{"compound": "Ba2YS3", "system": "(010) film, about 13 Å thick (on the ordered crystal's own axes), with Se for the outermost S", "method": "HSE06", "workfunction [eV]": 2.57}
{"compound": "Pd₃Te₂ (palladium telluride)", "space_group": "Cmcm, no. 63", "method": "OFR2", "remark": "doubtful: it includes the strain energy of another functional's geometry", "enthalpy of formation [eV/atom]": -0.33}
{"compound": "Cd₂Ge (cadmium germanide)", "space_group": "Fm3̄m, no. 225", "method": "r2SCAN", "a-axis lattice constant [angstrom]": 6.527, "ρ_calc [g/cc]": 7.105, "average distance from each atom to its closest neighbor [angstrom]": 2.826, "Cd–neighbour distance averaged over the 4 closest atoms [angstrom]": 2.826}
{"compound": "intermetallic Sc₃Cu(010) slab", "space_group": "Immm, no. 71", "system": "9.5 Å thick film", "method": "rVV10", "remark": "doubtful: it includes the strain energy of another functional's geometry", "surface energy σ [J m-2]": 1.27}
{"compound": "AuGaSe2", "space_group": "P42/m", "method": "SevenNet-0 (machine-learned potential)", "enthalpy of formation [eV/atom]": -0.40}
{"compound": "NbW₂SnS₈ (niobium tungsten tin sulfide)", "space_group": "P3m1, no. 156", "system": "neutral sulfur monovacancy (V_S) (site 1 of 8), 36-atom simulation cell, with respect to the elemental phases", "method": "mBEEF", "remark": "doubtful: it includes the strain energy of another functional's geometry", "E_form [eV]": 3.51}
{"compound": "intermetallic CoNi₂Zn(101̄0) slab", "space_group": "R3̄m, no. 166", "system": "5.1 Å thick film", "method": "r2SCAN", "magnetic moment [μB per atom]": 0.81}
{"compound": "intermetallic MgYSc₄", "space_group": "P4/mmm, no. 123", "method": "r2SCAN", "a-axis lattice constant [angstrom]": 3.393, "lattice parameter c [angstrom]": 13.46}
{"compound": "ordered Mg₀.₁₂₅Cd₀.₂₅Zn₀.₆₂₅O", "space_group": "Pm, no. 6", "system": "neutral oxygen monovacancy (V_O) (site 3 of 8), supercell of 32 atoms", "method": "DD-r2SCANH", "calculated widest DOS gap near the Fermi level E_F [eV]": 2.803, "calculated E_LUMO − E_HOMO [eV]": 2.803}
{"compound": "intermetallic Ti₂Pd", "system": "(101) film, approx. thickness 12 Å, Hf instead of the outermost Ti", "method": "PBEsol", "workfunction [eV]": 3.34}
{"compound": "Ba2Hf3O8", "space_group": "C2/m", "system": "(110) surface, 11.4 Å film", "method": "r2SCAN", "remark": "doubtful: two programs disagree under PBEsol", "calculated smallest direct gap [eV]": 4.289}
{"compound": "SrMgRh₂Ge₂ (strontium magnesium rhodium germanide)", "space_group": "P4mm, no. 99", "system": "neutral rhodium monovacancy (V_Rh), supercell of 24 atoms", "method": "r2SCAN", "mean radial displacement of the defect's first coordination shell (positive outward) [angstrom]": -0.187, "maximum change in position of a host atom [angstrom]": 0.239}
{"compound": "Rb₂AsP₂", "space_group": "Fmmm, no. 69", "system": "neutral arsenic monovacancy (V_As), 30-atom simulation cell, with respect to the elemental phases", "method": "HSE06", "E_form [eV]": 1.73}
{"compound": "NbAsO₅", "space_group": "P4/n, no. 85", "system": "hafnium on the niobium site (Hf_Nb), substitution level 1/4", "method": "HSE06", "calculated widest DOS gap near the Fermi level E_F [eV]": 3.063, "calculated E_LUMO − E_HOMO [eV]": 1.870, "total spin moment per cell [μ_B]": 1, "maximum spin magnetic moment on a single atom [μ_B]": 0.710}
{"compound": "intermetallic Hf₃Zn₂(101) slab", "space_group": "P4/mmm, no. 123", "system": "6.3 Å thick film", "method": "HISS", "DOS within ~0.2 eV of E_F [states/eV per atom]": 0.659}
{"compound": "intermetallic Ir₅Co(101̄0) slab", "space_group": "P6̄2m, no. 189", "system": "12.1 Å thick film", "method": "PBEsol", "remark": "not the ground state", "magnetic moment [μB per atom]": 0.30}
{"compound": "Pt7Au2", "space_group": "P-31m", "system": "(0001) surface, 6.9 Å film", "method": "PBEsol", "surface energy σ [J m-2]": 1.82}
{"compound": "Ti2ZnSb3", "space_group": "P-4m2", "system": "In substituting for Zn, 1 in 4", "method": "r2SCAN", "a-axis lattice constant [angstrom]": 3.857, "lattice parameter c [angstrom]": 8.308, "mean dopant–neighbour distance over the 8 closest atoms [angstrom]": 2.878, "relative change in volume per atom [%]": 1.987}
{"compound": "intermetallic Fe₂Pd₉Bi", "space_group": "P4/mmm, no. 123", "system": "gold on the palladium site (Au_Pd) (site 2 of 4), substitution level 1/18", "method": "PBEsol", "substitution energy [eV]": 0.07}
{"compound": "MgLaRhSi₂ (magnesium lanthanum rhodium silicide)", "space_group": "I4̄m2, no. 119", "system": "(100) surface, 6.2 Å thick film", "method": "HSE06", "DOS within ~0.2 eV of E_F [states/eV per atom]": 0.417}
{"compound": "YSc4", "space_group": "C2/m", "system": "neutral Sc vacancy, 30-atom cell", "method": "LDA", "DOS within ~0.4 eV of E_F [states/eV per atom]": 1.857}
{"compound": "Li₂SrSe₂ (lithium strontium selenide)", "space_group": "P3̄m1, no. 164", "system": "(112̄0) surface, 12.9 Å thick film", "method": "MACE-MPA-0 (machine-learned potential)", "surface energy σ [J m-2]": 0.55}
{"compound": "Nb2WMoSe8", "space_group": "P-6m2", "method": "r2SCAN+D3(BJ)", "a-axis lattice constant [angstrom]": 3.377, "lattice parameter c [angstrom]": 25.84}
{"compound": "intermetallic MgZr₂In", "space_group": "I4/mmm, no. 139", "method": "PET-OMat-S (machine-learned potential)", "lowest zone-centre optic mode frequency (negative when imaginary) [cm^-1]": 121.6}
{"compound": "CoFe", "space_group": "Cmme", "system": "(010) surface, 7.9 Å film", "method": "PBEsol", "average distance from each atom to its closest neighbor [angstrom]": 2.378, "separation of the film's two opposite outermost atomic planes [angstrom]": 6.003, "smallest interatomic separation [angstrom]": 2.351}
{"compound": "Ni3Sb", "space_group": "Pm-3m", "system": "(111) surface, 4.2 Å film", "method": "HSE06", "remark": "doubtful: it includes the strain energy of another functional's geometry", "surface energy σ [J m-2]": 1.28}
{"compound": "G-phase Ti₆Ni₇Al₁₆", "method": "LDA", "DOS within ~0.4 eV of E_F [states/eV per atom]": 0.440}
{"compound": "NbIr5", "space_group": "P2/m", "method": "MACE-MPA-0 (machine-learned potential)", "atomic volume [A^3/atom]": 15.0}
{"compound": "LaCrS₃ (lanthanum chromium sulfide)", "space_group": "Pnma, no. 62", "system": "phosphorus on the sulfur site (P_S) (next to 2 Cr), substitution level 1/24", "method": "r2SCAN+rVV10", "total spin moment per cell [μ_B]": 23, "maximum spin magnetic moment on a single atom [μ_B]": 2.881}
{"compound": "Mg₃SSe₂(010) slab", "space_group": "Cc, no. 9", "system": "18.6 Å thick film", "method": "HSE06", "average distance from each atom to its closest neighbor [angstrom]": 2.467, "separation of the film's two opposite outermost atomic planes [angstrom]": 16.85, "smallest interatomic separation [angstrom]": 2.359}
{"compound": "UCu₂P₂O₁₀", "space_group": "C2/m, no. 12", "system": "chlorine on the oxygen site (Cl_O) (site 4 of 4), substitution level 1/20", "method": "r2SCAN", "remark": "doubtful", "total spin moment per cell [μ_B]": 0.011, "maximum spin magnetic moment on a single atom [μ_B]": 0.618}
{"compound": "Pd2TeSe6", "space_group": "P-31m", "system": "(0001) surface, 14.5 Å film", "method": "r2SCAN", "DOS within ~0.2 eV of E_F [states/eV per atom]": 0.326}